Simulation summary

As measured, La2O3 (P-3m1) has a linear thermal expansion coefficient of 12 10⁻⁶/K (298 to 1273 K). cubic La2O3 in Ia-3 was studied in r²SCAN, where its average linear coefficient of thermal expansion (CTE) at 100 K equals 3.3 ppm/°C, its average linear coefficient of thermal expansion (CTE) at 200 K equals 6.4 ppm/°C, its average linear coefficient of thermal expansion (CTE) at 300 K equals 7.5 ppm/°C, its average linear coefficient of thermal expansion (CTE) at 400 K equals 8.0 ppm/°C, its average linear coefficient of thermal expansion (CTE) at 500 K equals 8.3 ppm/°C and its average linear coefficient of thermal expansion (CTE) at 700 K equals 8.5 ppm/°C.
Li₄(OH)₃Br in P2₁/m, no. 11 was studied in r²SCAN, where its average linear coefficient of thermal expansion (CTE) at 200 K equals 24.0 ppm/°C, its average linear coefficient of thermal expansion (CTE) at 300 K equals 28.0 ppm/°C, its average linear coefficient of thermal expansion (CTE) at 400 K equals 30.0 ppm/°C and its average linear coefficient of thermal expansion (CTE) at 500 K equals 31.0 ppm/°C.
Within r²SCAN, zirconium monogermanide in Pnma, no. 62 is found to have an average linear coefficient of thermal expansion (CTE) at 1000 K of 10.1 ppm/°C and an average linear coefficient of thermal expansion (CTE) at 1300 K of 10.2 ppm/°C.
CuAl3P2Se2 in P-4m2 was studied in r²SCAN, where its average linear coefficient of thermal expansion (CTE) at 1000 K equals 7.0 ppm/°C and its average linear coefficient of thermal expansion (CTE) at 1300 K equals 7.1 ppm/°C.
Within r²SCAN, yttrium carbodiimide in C2/m, no. 12 is found to have an average linear coefficient of thermal expansion (CTE) at 100 K of 3.6 ppm/°C, an average linear coefficient of thermal expansion (CTE) at 200 K of 7.1 ppm/°C, an average linear coefficient of thermal expansion (CTE) at 300 K of 8.4 ppm/°C, an average linear coefficient of thermal expansion (CTE) at 400 K of 8.9 ppm/°C, an average linear coefficient of thermal expansion (CTE) at 500 K of 9.2 ppm/°C and an average linear coefficient of thermal expansion (CTE) at 700 K of 9.5 ppm/°C.
Within r²SCAN, ScCr6Ge6 in Amm2 is found to have an average linear coefficient of thermal expansion (CTE) at 100 K of 11.7 ppm/°C, an average linear coefficient of thermal expansion (CTE) at 200 K of 16.8 ppm/°C, an average linear coefficient of thermal expansion (CTE) at 300 K of 18.2 ppm/°C, an average linear coefficient of thermal expansion (CTE) at 400 K of 18.7 ppm/°C, an average linear coefficient of thermal expansion (CTE) at 500 K of 19.0 ppm/°C and an average linear coefficient of thermal expansion (CTE) at 700 K of 19.2 ppm/°C.
Within r²SCAN, MoNi₃ in Pmmn, no. 59 is found to have an average linear coefficient of thermal expansion (CTE) at 1000 K of 9.7 ppm/°C and an average linear coefficient of thermal expansion (CTE) at 1300 K of 9.8 ppm/°C.
Within r²SCAN, titanium aluminum carbide 312 MAX phase is found to have an average linear coefficient of thermal expansion (CTE) at 1000 K of 8.4 ppm/°C and an average linear coefficient of thermal expansion (CTE) at 1300 K of 8.5 ppm/°C.
Within r²SCAN, ScPtSi in Pnma, no. 62 is found to have an average linear coefficient of thermal expansion (CTE) at 100 K of 5.1 ppm/°C, an average linear coefficient of thermal expansion (CTE) at 200 K of 7.9 ppm/°C, an average linear coefficient of thermal expansion (CTE) at 300 K of 8.8 ppm/°C, an average linear coefficient of thermal expansion (CTE) at 400 K of 9.1 ppm/°C, an average linear coefficient of thermal expansion (CTE) at 500 K of 9.3 ppm/°C and an average linear coefficient of thermal expansion (CTE) at 700 K of 9.5 ppm/°C.
ZnV2O4 in I41/a was studied in r2SCAN+U, where its average linear coefficient of thermal expansion (CTE) at 100 K equals 1.1 ppm/°C, its average linear coefficient of thermal expansion (CTE) at 200 K equals 3.8 ppm/°C, its average linear coefficient of thermal expansion (CTE) at 300 K equals 5.5 ppm/°C, its average linear coefficient of thermal expansion (CTE) at 400 K equals 6.3 ppm/°C, its average linear coefficient of thermal expansion (CTE) at 500 K equals 6.8 ppm/°C and its average linear coefficient of thermal expansion (CTE) at 700 K equals 7.3 ppm/°C.
wurtzite-derived zinc silicon nitride was studied in r²SCAN, where its average linear coefficient of thermal expansion (CTE) at 100 K equals 1.2 ppm/°C, its average linear coefficient of thermal expansion (CTE) at 200 K equals 3.0 ppm/°C, its average linear coefficient of thermal expansion (CTE) at 300 K equals 4.2 ppm/°C, its average linear coefficient of thermal expansion (CTE) at 400 K equals 5.1 ppm/°C, its average linear coefficient of thermal expansion (CTE) at 500 K equals 5.6 ppm/°C and its average linear coefficient of thermal expansion (CTE) at 700 K equals 6.2 ppm/°C.
zinc silicate in R3̄, no. 148 was studied in r²SCAN, where its average linear coefficient of thermal expansion (CTE) at 1000 K equals 2.5 ppm/°C and its average linear coefficient of thermal expansion (CTE) at 1300 K equals 2.7 ppm/°C.
Nb₃Si₂ in P4/mbm, no. 127 was studied in r²SCAN, where its average linear coefficient of thermal expansion (CTE) at 100 K equals 3.3 ppm/°C, its average linear coefficient of thermal expansion (CTE) at 200 K equals 5.7 ppm/°C, its average linear coefficient of thermal expansion (CTE) at 300 K equals 6.5 ppm/°C, its average linear coefficient of thermal expansion (CTE) at 400 K equals 6.9 ppm/°C, its average linear coefficient of thermal expansion (CTE) at 500 K equals 7.1 ppm/°C and its average linear coefficient of thermal expansion (CTE) at 700 K equals 7.3 ppm/°C.
RbCuO in I4/mmm was studied in r²SCAN, where its average linear coefficient of thermal expansion (CTE) at 100 K equals 14.9 ppm/°C, its average linear coefficient of thermal expansion (CTE) at 200 K equals 18.3 ppm/°C, its average linear coefficient of thermal expansion (CTE) at 300 K equals 19.5 ppm/°C, its average linear coefficient of thermal expansion (CTE) at 400 K equals 20.0 ppm/°C, its average linear coefficient of thermal expansion (CTE) at 500 K equals 20.0 ppm/°C and its average linear coefficient of thermal expansion (CTE) at 700 K equals 21.0 ppm/°C.
OI-hafnium oxide was studied in r²SCAN, where its average linear coefficient of thermal expansion (CTE) at 1000 K equals 7.3 ppm/°C and its average linear coefficient of thermal expansion (CTE) at 1300 K equals 7.4 ppm/°C.
Co₃NiSi₈ in Pm3̄m, no. 221 was studied in r²SCAN, where its average linear coefficient of thermal expansion (CTE) at 100 K equals 2.7 ppm/°C, its average linear coefficient of thermal expansion (CTE) at 200 K equals 6.6 ppm/°C, its average linear coefficient of thermal expansion (CTE) at 300 K equals 8.1 ppm/°C, its average linear coefficient of thermal expansion (CTE) at 400 K equals 8.8 ppm/°C, its average linear coefficient of thermal expansion (CTE) at 500 K equals 9.2 ppm/°C and its average linear coefficient of thermal expansion (CTE) at 700 K equals 9.5 ppm/°C.
ordered Hg₀.₁₂₅Cd₀.₈₇₅Te in F4̄3m, no. 216 was studied in r2SCAN+rVV10, where its average linear coefficient of thermal expansion (CTE) at 100 K equals 2.3 ppm/°C, its average linear coefficient of thermal expansion (CTE) at 200 K equals 4.2 ppm/°C, its average linear coefficient of thermal expansion (CTE) at 300 K equals 4.6 ppm/°C, its average linear coefficient of thermal expansion (CTE) at 400 K equals 4.7 ppm/°C, its average linear coefficient of thermal expansion (CTE) at 500 K equals 4.8 ppm/°C and its average linear coefficient of thermal expansion (CTE) at 700 K equals 4.9 ppm/°C.
YWB₄ in Pbam, no. 55 was studied in r²SCAN, where its average linear coefficient of thermal expansion (CTE) at 1000 K equals 7.3 ppm/°C and its average linear coefficient of thermal expansion (CTE) at 1300 K equals 7.4 ppm/°C.
Within r²SCAN, beta-tantalum oxynitride is found to have an average linear coefficient of thermal expansion (CTE) at 1000 K of 5.9 ppm/°C and an average linear coefficient of thermal expansion (CTE) at 1300 K of 6.0 ppm/°C.
NiSnF₆ in R3̄, no. 148 was studied in r2SCAN+U, where its average linear coefficient of thermal expansion (CTE) at 100 K equals 12.2 ppm/°C, its average linear coefficient of thermal expansion (CTE) at 200 K equals 20.0 ppm/°C, its average linear coefficient of thermal expansion (CTE) at 300 K equals 23.0 ppm/°C, its average linear coefficient of thermal expansion (CTE) at 400 K equals 25.0 ppm/°C and its average linear coefficient of thermal expansion (CTE) at 500 K equals 25.0 ppm/°C.
divanadium phosphide in Pnma, no. 62 was studied in r²SCAN, where its average linear coefficient of thermal expansion (CTE) at 100 K equals 3.6 ppm/°C, its average linear coefficient of thermal expansion (CTE) at 200 K equals 6.8 ppm/°C, its average linear coefficient of thermal expansion (CTE) at 300 K equals 8.1 ppm/°C, its average linear coefficient of thermal expansion (CTE) at 400 K equals 8.6 ppm/°C, its average linear coefficient of thermal expansion (CTE) at 500 K equals 8.9 ppm/°C and its average linear coefficient of thermal expansion (CTE) at 700 K equals 9.3 ppm/°C.
Sc₂AsTe in P6₃/mmc, no. 194 was studied in r²SCAN, where its average linear coefficient of thermal expansion (CTE) at 1000 K equals 12.2 ppm/°C and its average linear coefficient of thermal expansion (CTE) at 1300 K equals 12.4 ppm/°C.
Ba₃CaRu₂O₉ in P3̄m1, no. 164 was studied in r²SCAN, where its average linear coefficient of thermal expansion (CTE) at 100 K equals 5.8 ppm/°C, its average linear coefficient of thermal expansion (CTE) at 200 K equals 8.8 ppm/°C, its average linear coefficient of thermal expansion (CTE) at 300 K equals 10.3 ppm/°C, its average linear coefficient of thermal expansion (CTE) at 400 K equals 11.0 ppm/°C, its average linear coefficient of thermal expansion (CTE) at 500 K equals 11.4 ppm/°C and its average linear coefficient of thermal expansion (CTE) at 700 K equals 11.8 ppm/°C.
B2 YIr was studied in r²SCAN, where its average linear coefficient of thermal expansion (CTE) at 1000 K equals 7.9 ppm/°C and its average linear coefficient of thermal expansion (CTE) at 1300 K equals 7.8 ppm/°C.
B20-type manganese monogermanide was studied in r²SCAN, where its average linear coefficient of thermal expansion (CTE) at 100 K equals 18.4 ppm/°C, its average linear coefficient of thermal expansion (CTE) at 200 K equals 25.0 ppm/°C, its average linear coefficient of thermal expansion (CTE) at 300 K equals 27.0 ppm/°C, its average linear coefficient of thermal expansion (CTE) at 400 K equals 27.0 ppm/°C, its average linear coefficient of thermal expansion (CTE) at 500 K equals 28.0 ppm/°C and its average linear coefficient of thermal expansion (CTE) at 700 K equals 28.0 ppm/°C.
Mo₃Zn₂N in P4₁32, no. 213 was studied in r²SCAN, where its average linear coefficient of thermal expansion (CTE) at 1000 K equals 10.0 ppm/°C and its average linear coefficient of thermal expansion (CTE) at 1300 K equals 10.1 ppm/°C.
Within r2SCAN+rVV10, In4As3P in P-43m is found to have an average linear coefficient of thermal expansion (CTE) at 1000 K of 5.5 ppm/°C and an average linear coefficient of thermal expansion (CTE) at 1300 K of 5.5 ppm/°C.
C-type scandium oxide was studied in r²SCAN, where its average linear coefficient of thermal expansion (CTE) at 1000 K equals 9.0 ppm/°C and its average linear coefficient of thermal expansion (CTE) at 1300 K equals 9.2 ppm/°C.
hexagonal zirconium ruthenium phosphide was studied in r²SCAN, where its average linear coefficient of thermal expansion (CTE) at 100 K equals 5.0 ppm/°C, its average linear coefficient of thermal expansion (CTE) at 200 K equals 7.6 ppm/°C, its average linear coefficient of thermal expansion (CTE) at 300 K equals 8.4 ppm/°C, its average linear coefficient of thermal expansion (CTE) at 400 K equals 8.8 ppm/°C, its average linear coefficient of thermal expansion (CTE) at 500 K equals 8.9 ppm/°C and its average linear coefficient of thermal expansion (CTE) at 700 K equals 9.1 ppm/°C.
In the lab, SrZrO3 (Pnma) shows a linear thermal expansion coefficient of 10.9 10⁻⁶/K (mean value). Within r²SCAN, orthorhombic perovskite strontium zirconate in Pnma, no. 62 is found to have an average linear coefficient of thermal expansion (CTE) at 100 K of 4.2 ppm/°C, an average linear coefficient of thermal expansion (CTE) at 200 K of 7.0 ppm/°C, an average linear coefficient of thermal expansion (CTE) at 300 K of 8.2 ppm/°C, an average linear coefficient of thermal expansion (CTE) at 400 K of 8.8 ppm/°C, an average linear coefficient of thermal expansion (CTE) at 500 K of 9.1 ppm/°C and an average linear coefficient of thermal expansion (CTE) at 700 K of 9.4 ppm/°C.
Cu2ZnSnS4 in I-4 was studied in r²SCAN, where its average linear coefficient of thermal expansion (CTE) at 1000 K equals 11.0 ppm/°C and its average linear coefficient of thermal expansion (CTE) at 1300 K equals 11.1 ppm/°C.
1T-ZrTe2 in P-3m1 was studied in r2SCAN+rVV10, where its average linear coefficient of thermal expansion (CTE) at 100 K equals 13.4 ppm/°C, its average linear coefficient of thermal expansion (CTE) at 200 K equals 15.4 ppm/°C, its average linear coefficient of thermal expansion (CTE) at 300 K equals 15.7 ppm/°C, its average linear coefficient of thermal expansion (CTE) at 400 K equals 15.8 ppm/°C, its average linear coefficient of thermal expansion (CTE) at 500 K equals 15.8 ppm/°C and its average linear coefficient of thermal expansion (CTE) at 700 K equals 15.6 ppm/°C.